First-principles data

formula & space group & case & theory & remark & result \\
\hline
single Rh adatom on suspended single-layer 1H-MoS₂ containing one S vacancy in its upper face, at 4% biaxial tension & - & - & RPBE on r2SCAN+rVV10 geometries & the same calculation in r2SCAN+rVV10 missed its lab check & binding energy (at its deepest site, against the free atom, positive if bound) 4.27 eV; energy relative to the free atom (at the transition state for passing through) -1.40 eV; energy relative to an adatom on the pristine sheet (at its deepest site) -1.66 eV; energy relative to an adatom on the pristine sheet (at the transition state for passing through) 1.21 eV \\
one Cr atom on free-standing monolayer h-BN with a divacancy & - & - & rev-vdW-DF2 on r2SCAN+rVV10 geometries & the same calculation in r2SCAN+rVV10 missed its lab check & binding energy (at its deepest site, against the free atom, positive if bound) 6.68 eV; energy relative to the free atom (at the transition state for passing through) -6.52 eV; energy relative to an adatom on the pristine sheet (at its deepest site) -6.44 eV; energy relative to an adatom on the pristine sheet (at the transition state for passing through) -6.27 eV \\
CuAl₂ (copper dialuminide) & #140 & F_i-O_i defect pair, solutes separated by 2.94 Å in a θ-phase supercell of 96 sites, no host atom adjacent to both, 2 Al next to F and 4 Al next to O & PBEsol on rescaled r2SCAN geometries & not checked against measurements & binding energy (positive if they attract) 0.288 eV \\
Sb adatom on a free-standing 1T-ZrS₂ monolayer with a nearest-neighbour S divacancy across the layer, one vacancy in the top and one in the bottom face & - & - & rev-vdW-DF2 on r2SCAN+rVV10 geometries & the same calculation in r2SCAN+rVV10 missed its lab check; may not be converged; the empty opening is metastable & binding energy (at its deepest site, against the free atom, positive if bound) 3.77 eV; energy relative to the free atom (at the transition state for passing through) -2.24 eV; energy relative to an adatom on the pristine sheet (at its deepest site) -2.83 eV; energy relative to an adatom on the pristine sheet (at the transition state for passing through) -1.30 eV \\
Re/1H-MoS₂ monolayer with one upper-face S monovacancy (one Re atom, no substrate) & - & - & HSE06+rVV10 on r2SCAN+rVV10 geometries & the same calculation in r2SCAN+rVV10 missed its lab check; a second code binds it more weakly; a lower state that displaces an atom of the sheet isn't counted & binding energy (at its deepest site, against the free atom, positive if bound) 4.71 eV \\
Cu (copper) & #225 & complex of an interstitial B atom and a substitutional S_Cu defect, supercell size: 108 sites & DFT-r2SCAN & not checked against measurements; the lone B has another site of nearly the same energy & binding energy (of the most stable configuration found, positive if they attract) 0.511 eV \\
one V atom on free-standing monolayer 1H-TaS2 with one S vacancy in the upper face & - & - & rev-vdW-DF2 & the same calculation in r2SCAN+rVV10 missed its lab check; a lower state that displaces an atom of the sheet isn't counted; a site away from the opening is lower & binding energy (at its deepest site, against the free atom, positive if bound) 4.79 eV; energy relative to bulk V (at its deepest site) 0.78 eV; energy relative to an adatom on the pristine sheet (at its deepest site) 0.68 eV \\
Cu adatom on a free-standing 1T-HfSe₂ monolayer with a nearest-neighbour Se divacancy across the layer, one vacancy in the top and one in the bottom face & - & - & r2SCAN+rVV10 & this method missed its lab check; the empty opening is metastable & binding energy (at its deepest site, against the free atom, positive if bound) 4.00 eV; energy relative to the free atom (at the transition state for passing through) -3.28 eV; energy relative to bulk Cu (at its deepest site) 0.13 eV; energy relative to bulk Cu (at the transition state for passing through) 0.85 eV; energy relative to an adatom on the pristine sheet (at its deepest site) -1.13 eV; energy relative to an adatom on the pristine sheet (at the transition state for passing through) -0.41 eV \\
one Na atom on free-standing pristine monolayer 1H-MoSe2 & - & - & HSE06+rVV10 on r2SCAN+rVV10 geometries & the same calculation in r2SCAN+rVV10 missed its lab check & binding energy (at its deepest site, against the free atom, positive if bound) 1.16 eV; energy relative to the free atom (at the transition state for passing through) 4.36 eV \\
one Ta atom on free-standing pristine monolayer 1H-WS2 & - & - & r2SCAN+rVV10 & this method missed its lab check; a lower state that displaces an atom of the sheet isn't counted & binding energy (at its deepest site, against the free atom, positive if bound) 2.94 eV; energy relative to bulk Ta (at its deepest site) 5.37 eV \\
one Ag adatom on unsupported graphene with one missing C atom, under 2% biaxial tension & - & - & rev-vdW-DF2 on r2SCAN+rVV10 geometries & the same calculation in r2SCAN+rVV10 missed its lab check & binding energy (at its deepest site, against the free atom, positive if bound) 2.31 eV; energy relative to the free atom (at the transition state for passing through) 0.04 eV; energy relative to an adatom on the pristine sheet (at its deepest site) -2.14 eV; energy relative to an adatom on the pristine sheet (at the transition state for passing through) 0.21 eV \\
Fe adatom on a free-standing 1T-TiS₂ monolayer with a nearest-neighbour S divacancy across the layer, one vacancy in the top and one in the bottom face & - & - & RPBE on r2SCAN+rVV10 geometries & the same calculation in r2SCAN+rVV10 missed its lab check; includes a lasting relaxation of the sheet; the empty opening is metastable & binding energy (at its deepest site, against the free atom, positive if bound) 3.71 eV; energy relative to the free atom (at the transition state for passing through) -2.18 eV; energy relative to an adatom on the pristine sheet (at its deepest site) 0.05 eV; energy relative to an adatom on the pristine sheet (at the transition state for passing through) 1.59 eV \\
one Au atom on free-standing monolayer 1H-WSe2 with O in place of one Se of the upper face & - & - & rev-vdW-DF2 on r2SCAN+rVV10 geometries & the same calculation in r2SCAN+rVV10 missed its lab check & binding energy (at its deepest site, against the free atom, positive if bound) 0.82 eV; energy relative to the free atom (at the transition state for passing through) 3.45 eV; energy relative to an adatom on the pristine sheet (at its deepest site) 0.04 eV; energy relative to an adatom on the pristine sheet (at the transition state for passing through) 4.31 eV \\
one In atom on free-standing monolayer h-BN with an isolated B vacancy, rim-substituted by 3 O atoms & - & - & r2SCAN+rVV10 & this method missed its lab check & binding energy (at its deepest site, against the free atom, positive if bound) 0.49 eV; energy relative to the free atom (at the transition state for passing through) 4.36 eV; energy relative to bulk In (at its deepest site) 2.15 eV; energy relative to bulk In (at the transition state for passing through) 7.01 eV; energy relative to an adatom on the pristine sheet (at its deepest site) -0.17 eV; energy relative to an adatom on the pristine sheet (at the transition state for passing through) 4.68 eV \\
one Pd atom on a free-standing pristine WSe₂ monolayer with the trigonal prismatic 1H structure & - & - & RPBE on r2SCAN+rVV10 geometries & the same calculation in r2SCAN+rVV10 missed its lab check & binding energy (at its deepest site, against the free atom, positive if bound) 1.16 eV; energy relative to the free atom (at the transition state for passing through) 2.96 eV \\
one Li atom on suspended single-layer 1H-NbS₂ with two vertically aligned S vacancies, one per face & - & - & RPBE on rev-vdW-DF2 geometries & the same calculation in r2SCAN+rVV10 missed its lab check; a lower state that displaces an atom of the sheet isn't counted; a site away from the opening is lower & binding energy (at its deepest site, against the free atom, positive if bound) 3.29 eV; energy relative to an adatom on the pristine sheet (at its deepest site) 0.14 eV \\